First-principles data

We ran HSE06 (partly with r2SCAN force constants) + T-matrix and Boltzmann transport on vanadium at the Al position in sapphire (aluminium oxide) (q = +2, n_def = 1 × 10²⁰ cm⁻³, no scattering by free carriers) (remark: the same calculation in r2SCAN missed its lab check on dopants that give free carriers; the defect's scattering is probably a little low) and found that its mean phonon-defect scattering rate from the force-constant change alone (2 THz) is 0.46 ns⁻¹, its mean phonon-defect scattering rate from the force-constant change alone (3 THz) is 2.6 ns⁻¹, its mean phonon-defect scattering rate from the force-constant change alone (4 THz) is 10 ns⁻¹, its mean phonon-defect scattering rate from the force-constant change alone (6 THz) is 110 ns⁻¹, its mean phonon-defect scattering rate from the force-constant change alone (8 THz) is 120 ns⁻¹ and its mean phonon-defect scattering rate from the force-constant change alone (12 THz) is 130 ns⁻¹.
We ran DD-r2SCAN on Al on Si's site next to Se on Si's site in diamond cubic Si in Fd-3m (in its lowest form at each charge) and found that its relaxation volume (charge +1, Fermi level at the valence band top) is 9.3 Å³, its relaxation volume (charge +1, Fermi level at the conduction band bottom) is 6.6 Å³, its slope of the formation energy with tensile biaxial strain in the (001) plane (charge +1, Fermi level at the valence band top) is -73 meV/%, its slope of the formation energy with tensile strain under uniaxial stress along [110] (charge +1, Fermi level at the valence band top, minimum over orientations) is -39 meV/% and its slope of the formation energy with tensile strain under uniaxial stress along [110] (charge +1, Fermi level at the valence band top, maximum over orientations) is -29 meV/%.